Within optB88-vdW//r²SCAN+rVV10, the reaction [C4H9S]* + Mo(MeCp)(CO)2(NO) → [C4H9S]Mo(MeCp)(CO)(NO)* + CO (Mo(MeCp)(CO)2(NO) = dicarbonyl(methylcyclopentadienyl)(nitrosyl)molybdenum) at a full inhibitor layer of butanethiol (bound by BuSH → C4H9S* + ½ H2; 5.6 per nm²) on bare TiN(100) (1.78 nm² cell) (remark: not checked against measurements; from a constrained structure, not a true saddle; the reference layer relaxed to a lower form) is found to have a reaction barrier from the adsorbed state of 4.45 eV.

Within ωB97M-V//r²SCAN+rVV10, the reaction O-H* + HfCpCl3 → O-HfCl3* + CpH (HfCpCl3 = trichloro(cyclopentadienyl)hafnium) at a full inhibitor layer of acetylacetone (enol) (bound by Hacac + OH* → C5H7O2* + H2O; 3.3 per nm²), less one molecule per cell, on amorphous HfO2 with 6.7 OH/nm² (surface cell area 1.19 nm²) (remark: not checked against measurements; one patch of a glass that a learned potential made) is found to have an energy of the transition state with respect to the separated reactants of 0.95 eV, a reaction barrier from the adsorbed state of 1.54 eV, a ΔE_TS = E_TS(with inhibitor) − E_TS(without inhibitor), best site on each surface of 2.09 eV, a ΔE_rxn (separated reactants → adsorbed products) of -0.02 eV and a ΔE_r for non-interacting reactants going to non-interacting products of -1.60 eV.

The reaction Co(CO)3(NO) → Co(CO)3* + NO* on clean (0001) surface of ruthenium (surface cell area 1.01 nm²) was studied in r²SCAN+rVV10 (remark: the saddle may be that of another motion), where its q_Bader of the reacting Ru atom at the transition state equals 0.17 e, its q_Bader of the reacting Co atom at the transition state equals 0.55 e and its q_Bader of the reacting N atom at the transition state equals -0.33 e.

The reaction MoO2Br2 → MoO2Br* + Br* at a full inhibitor layer of bis(dimethylamino)dimethylsilane (bound by SiMe2(NMe2)2 → SiC4H12N* + C2H6N*; 1.3 per nm²), less one molecule per cell, on bare W(110) (1.48 nm² cell) was studied in r²SCAN+rVV10 (remark: not checked against measurements; other bonds change too), where its ΔE_rxn (separated reactants → adsorbed products) equals -5.26 eV.

Within rev-vdW-DF2//r²SCAN+rVV10, the reaction O-H* + Ru(EtCp)2 → O-Ru(EtCp)* + EtCpH (Ru(EtCp)2 = bis(ethylcyclopentadienyl)ruthenium) at a full inhibitor layer of (dimethylamino)dimethyl(3,3,3-trifluoropropyl)silane (bound by SiMe2(C2H4CF3)(NMe2) + H* → SiC5H10F3* + C2H7N; 2.1 per nm²), less one molecule per cell, on amorphous SiO2 with 4.1 OH/nm² (surface cell area 1.45 nm²) (remark: not checked against measurements; one patch of a glass that a learned potential made; the slab has a lower form) is found to have a ΔE_rxn (separated reactants → adsorbed products) of 0.39 eV and a ΔE_r for non-interacting reactants going to non-interacting products of 1.77 eV.

HfCl4 adsorbed on a full inhibitor layer of butanoic acid (bound by nPrCOOH → C4H7O2* + ½ H2; 6.1 per nm²), less one molecule per cell, on clean (111) surface of copper (1.48 nm² periodic slab, gas held at 10 Pa) was studied in transition-state theory on optB88-vdW//r²SCAN+rVV10 (remark: not checked against measurements; it binds more strongly between the inhibitors; rates may be too high at low temperature; with estimated vibrations), where its lg θ_eq for molecular adsorption at 250 °C, with no reactions considered equals -9.0.

Within HSE06-D3(BJ)//r²SCAN+rVV10, MoO2Cl2 adsorbed on a full inhibitor layer of butanoic acid (bound by nPrCOOH + OH* → C4H7O2* + H2O; 4.5 per nm²), less one molecule per cell, on amorphous Al2O3 with 7.2 OH per nm² (1.11 nm² cell) (remark: not checked against measurements; one patch of a glass that a learned potential made; the reference layer relaxed to a lower form; the slab has a lower form) is found to have an E_ads of the molecule (negative = bound) of -1.30 eV.